First-principles data

1. formation of the F⁺ fragment ion from gaseous BrF₄⁺ by neutral loss of BrF₃: ωB97M-V//ωB97X-D3(BJ) (remark: not checked against measurements) fragmentation energy at 0 K 7.72 eV
2. gas-phase dissociation acac⁺ (rearranged) → CH3C(O)CHCO⁺ + CH3, parent molecule: the neutral radical of the acetylacetonato ligand: ωB97M-V//ωB97X-D3(BJ) (remark: not checked against measurements) fragmentation energy at 0 K 2.42 eV
3. bond cleavage in gaseous CCl₂Br⁻ yielding CCl₂⁻ and a neutral Br atom: ωB97M-V//ωB97X-D3(BJ) (remark: not checked against measurements) fragmentation energy at 0 K 2.69 eV
4. the gas-phase dissociation In(C5Me5)Me2⁻ (rearranged) → InMe2⁻ + C5Me5: ωB97M-V//ωB97X-D3(BJ) (remark: not checked against measurements) fragmentation energy at 0 K 1.57 eV
5. Br⁻ formation from gas-phase InClBr₂⁻ by neutral loss of InClBr: ωB97M-V//ωB97X-D3(BJ) (remark: not checked against measurements) fragmentation energy at 0 K 2.31 eV
6. gas-phase dissociation IrCp(CO)(NCMe)⁺ → IrCp(CO)⁺ + MeCN, NCMe: acetonitrile: ωB97M-V//ωB97X-D3(BJ) (remark: not checked against measurements) fragmentation energy at 0 K 2.51 eV
7. the gas-phase dissociation TaCl4(StBu)⁺ → TaCl3(StBu)⁺ + Cl: ωB97M-V//ωB97X-D3(BJ) (remark: not checked against measurements) fragmentation energy at 0 K 1.67 eV
8. gas-phase dissociation GaH2(SMe)⁻ → GaH2 + SMe⁻: ωB97M-V//ωB97X-D3(BJ) (remark: not checked against measurements) fragmentation energy at 0 K 2.08 eV
9. O⁻ formation from gas-phase LuOCl⁻ by neutral loss of LuCl: ωB97M-V//ωB97X-D3(BJ) (remark: not checked against measurements) fragmentation energy at 0 K 5.58 eV
10. the gas-phase dissociation TiClI⁻ → TiCl + I⁻: ωB97M-V//ωB97X-D3(BJ) (remark: not checked against measurements; a ground state's spin is unsure) fragmentation energy at 0 K 2.05 eV
11. gas-phase dissociation AlH(SiMe3)⁺ → Al(SiMe3)⁺ + H: ωB97M-V//ωB97X-D3(BJ) (remark: not checked against measurements) fragmentation energy at 0 K 2.82 eV
12. gas-phase dissociation Hdmae⁺ → CH2NMe2 + CH2OH⁺, parent molecule: 2-dimethylaminoethanol: ωB97M-V//ωB97X-D3(BJ) (remark: not checked against measurements) fragmentation energy at 0 K 3.22 eV
13. gas-phase fragmentation of precursor ion [RuCl₂(CO)₄]⁻ (a loose complex) to product ion [RuCl₂(CO)₃]⁻ by neutral loss of CO: ωB97M-V//ωB97X-D3(BJ) (remark: not checked against measurements) fragmentation energy at 0 K 0.12 eV
14. breakup of free P(NH₂)₃⁺ into the NH₂⁺ fragment ion and its neutral partner P(NH₂)₂: ωB97M-V//ωB97X-D3(BJ) (remark: not checked against measurements) fragmentation energy at 0 K 7.12 eV
15. gas-phase dissociation c-Si5H10⁺ → H9Si5⁺ (SMILES [SiH]1[SiH2][SiH2][SiH2][SiH2]1) + H, parent molecule: cyclopentasilane: ωB97M-V//ωB97X-D3(BJ) (remark: not checked against measurements) fragmentation energy at 0 K 1.53 eV
16. bond cleavage in gaseous SiH₃Br⁻ yielding SiH₃⁻ and a neutral Br atom: ωB97M-V//ωB97X-D3(BJ) (remark: not checked against measurements; the ion is at best metastable) fragmentation energy at 0 K 2.42 eV
17. the gas-phase dissociation CuCp(OH)⁻ (rearranged) → CuCp + OH⁻: ωB97M-V//ωB97X-D3(BJ) (remark: not checked against measurements; the double hybrid and the other functionals disagree) fragmentation energy at 0 K 3.40 eV
18. formation of the F⁺ fragment ion from gaseous BiF₂⁺ by neutral loss of BiF: ωB97M-V//ωB97X-D3(BJ) (remark: not checked against measurements) fragmentation energy at 0 K 12.50 eV
19. the gas-phase dissociation NHEt⁻ → C2H5⁻ + NH, parent molecule: ethylaminyl radical: ωB97M-V//ωB97X-D3(BJ) (remark: not checked against measurements) fragmentation energy at 0 K 4.13 eV
20. the gas-phase dissociation MoCl5(NMe3)⁻ → MoCl4(NMe3) + Cl⁻: ωB97M-V//ωB97X-D3(BJ) (remark: not checked against measurements; far from the other functionals) fragmentation energy at 0 K 1.95 eV
21. formation of the H⁺ fragment ion from gaseous W(O)H₂⁺ by neutral loss of W(O)H: ωB97M-V//ωB97X-D3(BJ) (remark: not checked against measurements) fragmentation energy at 0 K 8.36 eV
22. gas-phase dissociation dmae⁻ → (CH3)2NCH2CH2⁻ + O, parent molecule: 2-dimethylaminoethoxyl radical: ωB97M-V//ωB97X-D3(BJ) (remark: not checked against measurements) fragmentation energy at 0 K 5.57 eV
23. formation of the Cl⁺ fragment ion from gaseous MoFCl₅⁺ by neutral loss of MoFCl₄: ωB97M-V//ωB97X-D3(BJ) (remark: not checked against measurements; far from the other functionals) fragmentation energy at 0 K 3.88 eV
24. gas-phase dissociation MgMeCl⁺ → MgCl⁺ + CH3: ωB97M-V//ωB97X-D3(BJ) (remark: not checked against measurements) fragmentation energy at 0 K 1.16 eV
25. bond cleavage in gaseous CoHCl⁻ yielding CoH⁻ and a neutral Cl atom: ωB97M-V//ωB97X-D3(BJ) (remark: not checked against measurements; a ground state's spin is unsure) fragmentation energy at 0 K 5.52 eV
26. gas-phase dissociation NEtMe2⁺ → NEtMe⁺ (rearranged) + CH3, parent molecule: ethyldimethylamine: ωB97M-V//ωB97X-D3(BJ) (remark: not checked against measurements) fragmentation energy at 0 K 0.83 eV
27. F⁻ formation from gas-phase C₅F₁₀O⁻ by neutral loss of CF₃C(O)C(CF₃)₂, parent molecule: perfluoro(3-methyl-2-butanone): ωB97M-V//ωB97X-D3(BJ) (remark: not checked against measurements) fragmentation energy at 0 K 2.64 eV
28. gas-phase dissociation tBuNHNH2⁺ → (CH3)2CNHNH2 + CH3⁺, parent molecule: tert-butylhydrazine: ωB97M-V//ωB97X-D3(BJ) (remark: not checked against measurements) fragmentation energy at 0 K 5.98 eV
29. gas-phase dissociation SiMeCl3⁺ → SiCl3⁺ + CH3: ωB97M-V//ωB97X-D3(BJ) (remark: not checked against measurements) fragmentation energy at 0 K 1.09 eV
30. I⁻ formation from gas-phase ZnBrI⁻ by neutral loss of ZnBr: ωB97M-V//ωB97X-D3(BJ) (remark: not checked against measurements) fragmentation energy at 0 K 1.51 eV
31. gas-phase dissociation Ti(tBu)Cl3⁺ → Ti(tBu)Cl2⁺ + Cl: ωB97M-V//ωB97X-D3(BJ) (remark: not checked against measurements; the ion is at best metastable) fragmentation energy at 0 K 2.81 eV
32. the gas-phase dissociation IrCl3Br⁻ → IrCl3 + Br⁻: ωB97M-V//ωB97X-D3(BJ) (remark: not checked against measurements) fragmentation energy at 0 K 3.09 eV